RPBE//r2SCAN+rVV10 predicts that the reaction H(g) + Cl* → HCl(g) (abstraction by a radical) at a surface Si atom on Si(001)-(2×1)-Cl surface with the in-plane lattice strained +1.5% from its unstrained value (2.44 nm² simulation cell) (remark: r2SCAN+rVV10 missed its lab check on barriers) has an activation energy from the adsorbed state of 0.21 eV, a TS energy vs. separated reactants of 0.25 eV, a backward barrier from the adsorbed products of 0.91 eV and an overall reaction barrier, maximum energy rise from any state to a subsequent state, including product desorption of 0.25 eV. RPBE//r2SCAN+rVV10 predicts that the reaction Ru(chd)(CO)3 → Ru(chd)(CO)2* + CO* (Ru(chd)(CO)3 = tricarbonyl(1,3-cyclohexadiene)ruthenium) on bare TiN(100) (1.16 nm² cell) (remark: r2SCAN+rVV10 missed its lab check on barriers) has an activation barrier from the adsorbed state of 0.91 eV and an apparent activation energy relative to the separated reactants of 1.59 eV. HSE06-D3(BJ)//r2SCAN+rVV10 gives the reaction Si-H* + Ru(EtCp)2 → Si-Ru(EtCp)* + EtCpH (Ru(EtCp)2 = bis(ethylcyclopentadienyl)ruthenium) on H/4H-SiC(0001) (one H on every first-layer Si) (0.98 nm² periodic slab model) (remark: r2SCAN+rVV10 missed its lab check on barriers; a lower path may exist; crowded by its periodic images; on the hexagonally stacked one of this polytype's two terraces; the saddle covers only part of the step; the saddle may be that of another motion) an activation barrier from the adsorbed state of 3.53 eV. RPBE//r2SCAN+rVV10 predicts that the reaction NH2* + H* → NH3(g) (recombinative desorption) at two neighbouring top atoms (B-NH2 and Ga-H) on H/GaN(0001), with the reaction site excluded from the H coverage (three-quarters of the surface atoms H-terminated, A = 1.05 nm² per cell) (remark: r2SCAN+rVV10 missed its lab check on barriers; the reference surface relaxed to a lower form) has an activation energy Ea of 1.26 eV, a backward barrier from the adsorbed products of 0.52 eV and an overall reaction barrier, maximum energy rise from any state to a subsequent state, including product desorption of 1.26 eV. ωB97M-V//r2SCAN+rVV10 predicts that the ligand transfer O* + MoF6 → O-MoF5* + F*, which hands F to a top Hf atom (originally bonded to 6 O) on clean monoclinic HfO2(-111) surface (in-plane supercell area: 1.31 nm2) (remark: not checked against measurements; a higher saddle may lie on the way) has an activation energy from the adsorbed state of 0.17 eV, an ETS relative to the separated reactants of -2.72 eV and an energy barrier for the back reaction of 0.40 eV. HSE06-D3(BJ)//r2SCAN+rVV10 gives the reaction Si-H* + SiMe3(NMe2) → Si-SiMe3* + HNMe2 (SiMe3(NMe2) = (dimethylamino)trimethylsilane) on H-covered Si0.5Ge0.5(100)-(2×1) in which both atoms of every dimer carry one H each (1.22 nm² periodic slab model) (remark: r2SCAN+rVV10 missed its lab check on barriers; one random arrangement of the alloy) an activation barrier from the adsorbed state of 1.14 eV and an apparent activation energy relative to the separated reactants of 0.55 eV. optB88-vdW//r2SCAN+rVV10 predicts that the reaction CoCp(CO)2 → Co(CO)2* + C5H5* (CoCp(CO)2 = dicarbonyl(cyclopentadienyl)cobalt) on amorphous Al2O3 with 7.2×10¹⁴ OH/cm² (1.11 nm² periodic slab model) (remark: r2SCAN+rVV10 missed its lab check on barriers; a higher saddle may lie on the way; includes a surface proton's move; one patch of a glass that a learned potential made; other bonds change too; the saddle covers only part of the step; the slab has a lower form) has an activation barrier from the adsorbed state of 2.24 eV. HSE06-D3(BJ)//r2SCAN+rVV10 gives the reaction PH2C(CH3)3(g) → PHC(CH3)3* + H* (dissociative adsorption) at two bonded surface atoms (bare Ge and bare Ge) on otherwise H-terminated Ge(110) (1.36 nm² simulation cell) (remark: r2SCAN+rVV10 missed its lab check on barriers) an activation energy from the adsorbed state of 1.12 eV, a TS energy vs. separated reactants of -0.45 eV and an activation energy for the back reaction of 1.12 eV. HSE06-D3(BJ)//r2SCAN+rVV10 predicts that the ligand transfer O* + SO2Cl2 → O-SO2Cl* + Cl*, which hands Cl to a top Ti atom (originally bonded to 5 O) on bare rutile-phase TiO2(110) slab (in-plane supercell area: 1.15 nm2) (remark: not checked against measurements; a higher saddle may lie on the way; sensitive to the slab's thickness; the barrier may be largely the molecule's release from another site) has an activation energy from the adsorbed state of 1.92 eV, an ETS relative to the separated reactants of 0.84 eV, an energy barrier for the back reaction of 3.42 eV and an effective activation energy Ea,eff (largest uphill climb from any state to a later one) of 1.92 eV. HSE06-D3(BJ)//r2SCAN+rVV10 gives the reaction Al(CH3)3(g) → Al(CH3)2* + CH3* (dissociative adsorption; Al(CH3)2 goes to the As atom and CH3 to the Al atom) at two bonded surface atoms (bare Al and bare As) on clean AlAs(110) surface (1.36 nm² simulation cell) (remark: r2SCAN+rVV10 missed its lab check on barriers) an activation energy from the adsorbed state of 0.32 eV, a TS energy vs. separated reactants of -1.50 eV, an activation energy for the back reaction of 0.34 eV and a maximum uphill energy along the reaction pathway, from any state to any later one of 0.32 eV. r2SCAN+rVV10 gives the reaction Si-CH3 + H2S → Si-SH + CH4 of one molecule with one Si-CH3 bond in organosilicate glass (SiCOH) with two methyl groups to three Si (modelled as Si27C18O45H54) (at the bond with the lowest transition state found) (remark: barely checked against measurements; the glass is a bond-switching model; probably about 0.2 eV too low, to judge by coupled cluster on molecules) a ΔE‡ relative to the molecule's lowest minimum beside the bond of 2.17 eV. rev-vdW-DF2//r2SCAN+rVV10 predicts that the reaction Al(CH3)3(g) → Al(CH3)2* + CH3* (dissociative adsorption; Al(CH3)2 goes to the P atom and CH3 to the In atom) at two bonded surface atoms (bare In and bare P) on clean InP(110) (1.47 nm² cell) (remark: r2SCAN+rVV10 missed its lab check on barriers) has an activation energy from the adsorbed state of 0.42 eV, an energy of the transition state with respect to the infinitely separated reactants of -0.81 eV and a backward energy barrier of 0.32 eV. rev-vdW-DF2//r2SCAN+rVV10 gives the reaction O-H* + Zr(NMe2)4 → O-Zr(NMe2)3* + HNMe2 (first ligand exchange) on hydroxylated β-Ga2O3(010), with 5.8 terminal OH and 5.8 bridging OH per nm² (1.37 nm² cell) (remark: r2SCAN+rVV10 missed its lab check on barriers; a barrierless path may exist; other bonds change too) an activation energy from the start of the reaction path of 0.18 eV, a TS energy vs. separated reactants of -1.42 eV, a backward barrier from the adsorbed products of 0.89 eV and an overall reaction barrier, maximum energy rise from any state to a subsequent state, including product desorption of 0.84 eV. HSE06-D3(BJ)//r2SCAN+rVV10 gives the etch step (*O)2SiF2 + CHF3(g) → (*O)SiF3 + *OCHF2 (CHF3 breaking the Si-O back bond) on geminal-silanol-terminated α-quartz SiO2(0001) (9.7 OH nm⁻²) (lateral cell size: 1.44 nm²) (remark: r2SCAN+rVV10 missed its lab check on barriers) an activation energy from the adsorbed state of 3.22 eV, an ETS (relative to separated reactants) of 2.94 eV and an energy barrier for the reverse reaction of 1.24 eV. rev-vdW-DF2 on r2SCAN+rVV10 geometries gives the reaction Si-N + HF → Si-F + H-N of one molecule with one Si-N bond in glassy Si3N4 (at the bond with the lowest TS energy found) (remark: barely checked against measurements; a learned potential made the glass; probably about 0.2 eV too low, to judge by coupled cluster on molecules; the molecule may have easier ways to react; the attacked bond doesn't fully break) a ΔE‡ relative to the molecule's lowest minimum beside the bond of 0.28 eV. r2SCAN+rVV10 predicts that the reaction Mo(NtBu)2(NMe2)2 → Mo(NtBu)2(NMe2)* + NMe2* (Mo(NtBu)2(NMe2)2 = bis(tert-butylimido)bis(dimethylamido)molybdenum) on amorphous WO3 slab with a surface OH density of 4.1 per nm², modeling the native oxide on tungsten (1.46 nm² periodic slab model) (remark: this method missed its lab check on barriers; a lower path may exist; one patch of a glass that a learned potential made) has an activation barrier from the adsorbed state of 0.46 eV and an apparent activation energy relative to the separated reactants of -1.08 eV.